* CuZn2GaTe4(1 0 2) slab [I-42m, #121]: r2SCAN specific surface energy 0.4 J/m2
* Tl2GeTe5 [I4/mcm]: r2SCAN+rVV10 magnetic moment 0.0 μ_B/atom
* CsGe [C2/c]: r2SCAN+rVV10 magnetic moment 0.0 μ_B/atom
* perovskite-type RbNbO3 [Amm2]: r2SCAN D_calc 5.45 g cm⁻³, energy above the lowest-energy combination of other phases 28 meV/atom, cohesive energy Ec 5.84 eV atom⁻¹
* Mg4B6O12S [I-43m, #217]: fully quasi-harmonic phonons in HSE06 (with r2SCAN's k-mesh correction) average linear thermal expansion coefficient at 300 K (HSE06, full QHA) 2.7 10⁻⁶/K
* gallium vanadate (GaVO4) [P-1, #2]: r2SCAN+U volume per atom 13 A^3/atom
* Al2PS [P4/mmm]: r2SCAN modulus of rigidity (G) 60 GPa, Young's modulus 151 GPa
* In4PH4I5 [P-4, #81]: r2SCAN+rVV10 formation energy -0.3 eV atom⁻¹
* BeSiO3(1 1 -1) slab [Cc, #9]: r2SCAN (remark: may be polar) specific surface energy 1.3 J/m2
* HfTi2O6 [Pbcn, #60], temperature: 300: r2SCAN c-axis lattice thermal conductivity at 300 K from the Boltzmann transport equation with r2SCAN 2.85 W/m·K
* YInO2 [R3m, #160]: HSE06 with spin-orbit coupling where it matters, averaged at 300 K, over all directions average effective mass of holes with the HSE06 hybrid functional 0.71 m_0
* GeSi7C8 [Pmm2]: a fit to the RPA's screening (on r2SCAN's bands) screening wavenumber 1.43 Å⁻¹